Calculated properties

substitutional Co on the Al site at the Σ7(321)[-111] symmetric tilt grain boundary in CsCl-type RuAl, 3.0 solutes per nm² of boundary
functional: LDA + Landauer transport
remark: the same calculation in r2SCAN missed its lab check on pure metals' clean boundaries; what a magnetic solute adds depends strongly on the functional; may not be converged
RA of the spin-up channel alone: 2.11 fΩ m²
spin-down specific resistance: 2.16 fΩ m²

Mn-decorated (20-21)[1-210] symmetric tilt grain boundary in hcp Ru, taking the place of ruthenium atoms, 4.18 solute atoms per square nanometre
functional: r2SCAN + Landauer transport
remark: this method missed its lab check on pure metals' clean boundaries; what a magnetic solute adds depends strongly on the functional; may not be converged
RA of the spin-up channel alone: 1.37 fΩ m²
spin-down specific resistance: 1.30 fΩ m²

Ru at the Σ17 (410)[001] symmetric-tilt GB of fcc Cu, taking the place of copper atoms, 3.79 solute atoms per square nanometre
functional: LDA + Landauer transport
remark: the same calculation in r2SCAN missed its lab check on pure metals' clean boundaries; what a magnetic solute adds depends strongly on the functional; the functionals differ on the solute's moment; may not be converged; its magnetic state is unsure
RA of the spin-up channel alone: 1.07 fΩ m²
spin-down specific resistance: 1.07 fΩ m²